Computed values

formula  space group  system  functional  remark  E_saddle,max − E_sub [eV]
Ti  P63/mmc, no. 194  interstitial Zn diffusion  r2SCAN  this method missed its lab check  2.74